r²SCAN predicts that the point defect Mo_{Mn} in Cr1 Mn1 V2 (P4/mmm) (1 in 8) has a lattice parameter a of 4.086 Å, a c-axis lattice parameter of 2.888 Å, an avg. dopant–NN distance (8 neighbors) of 2.548 Å and a ΔV_atom/V_atom of 1.527 %.
r²SCAN gives the point defect Se_{S} in Pd3 S4 (Fd-3m) (1 in 32) a lattice parameter a of 10.06 Å, an avg. dopant–NN distance (4 neighbors) of 2.487 Å and a ΔV_atom/V_atom of 0.477 %.
r²SCAN predicts that the point defect Sr_{K} (site 2 of 3) in Cl1 F4 K5 (R-3m) (1 in 15) has a lattice parameter a of 3.934 Å, a c-axis lattice parameter of 48.54 Å, an avg. dopant–NN distance (6 neighbors) of 2.669 Å and a ΔV_atom/V_atom of 3.921 %.
HSE gives the point defect Co_{Cu} in Cu2 Hf1 Se5 Sr2 (C2/m) (25% Co) a lattice parameter a of 13.59 Å, a unit-cell parameter b of 4.032 Å, a c-axis lattice parameter of 9.684 Å, an avg. dopant–NN distance (4 neighbors) of 2.448 Å and a ΔV_atom/V_atom of -0.097 %.
r²SCAN predicts that the point defect Pd_{Cu} in stannite-type Cu2HgSiTe4 (1 in 8) has a lattice parameter a of 6.141 Å, a c-axis lattice parameter of 11.94 Å, an avg. dopant–NN distance (4 neighbors) of 2.621 Å and a ΔV_atom/V_atom of 0.465 %.
HSE predicts that Al3 As3 In1 Sb1 (Pmm2) has a lattice parameter a of 4.170 Å, a unit-cell parameter b of 4.171 Å, a c-axis lattice parameter of 11.82 Å, a crystal density of 4.379 g/cc, an average nearest-neighbour interatomic distance of 2.522 Å and an avg. distance from Al to its 4 NNs of 2.536 Å.
r²SCAN predicts that Y4BiAs2Se (P2/m) has a lattice parameter a of 7.253 Å, a unit-cell parameter b of 4.188 Å and a c-axis lattice parameter of 7.309 Å.
GGA-PBEsol predicts that the point defect Pt_{Ni} in Al1 Ni1 Rh2 (Fm-3m) (1 in 8) has a lattice parameter a of 5.910 Å, an avg. dopant–NN distance (8 neighbors) of 2.633 Å and a ΔV_atom/V_atom of 1.480 %.
r²SCAN gives the point defect Cd_{As} in As4 Br1 K1 O6 (P6/mmm) (1 in 12) a lattice parameter a of 5.332 Å, a c-axis lattice parameter of 9.179 Å, an avg. dopant–NN distance (3 neighbors) of 2.192 Å and a ΔV_atom/V_atom of 4.183 %.
r²SCAN gives the point defect Mn_{Bi} (5-fold site) in Au1 Bi2 Sn1 (P4/nmm) (1 in 16) a lattice parameter a of 3.983 Å, a c-axis lattice parameter of 14.51 Å, an avg. dopant–NN distance (5 neighbors) of 2.909 Å and a ΔV_atom/V_atom of -1.307 %.
r²SCAN predicts that C2 Hf3 Sn2 Zr1 (P3m1) has a lattice parameter a of 3.344 Å, a c-axis lattice parameter of 14.46 Å, a crystal density of 10.53 g/cc, an average nearest-neighbour interatomic distance of 2.479 Å and a minimum distance between any two atoms of 2.267 Å.
HSE predicts that Be1 S2 Se2 Zn3 (R3m) has a lattice parameter a of 3.837 Å, a c-axis lattice parameter of 37.67 Å, a crystal density of 4.431 g/cc, an average nearest-neighbour interatomic distance of 2.293 Å and a minimum distance between any two atoms of 2.084 Å.
r²SCAN predicts that the point defect Bi_{Ni} in beta-NiMn (1 in 16) has a lattice parameter a of 2.961 Å, an avg. dopant–NN distance (8 neighbors) of 2.709 Å and a ΔV_atom/V_atom of 4.310 %.
GGA-PBEsol predicts that Au1 Ga4 Mg23 Zn4 (P1) has a lattice parameter a of 8.315 Å, a unit-cell parameter b of 9.659 Å and a c-axis lattice parameter of 9.668 Å.
r²SCAN gives Sn substituting for In (4-fold site) in CaIn5O8 (F-43m) (1 in 20) a lattice parameter a of 9.293 Å, an avg. dopant–NN distance (4 neighbors) of 2.312 Å and a ΔV_atom/V_atom of 0.536 %.
r²SCAN gives the point defect Pb_{P} (4-fold site) in P3 Sr2 Zn2 (P-1) (1 in 12) a lattice parameter a of 4.164 Å, a unit-cell parameter b of 8.300 Å, a c-axis lattice parameter of 9.792 Å, an avg. dopant–NN distance (4 neighbors) of 2.687 Å and a ΔV_atom/V_atom of 3.096 %.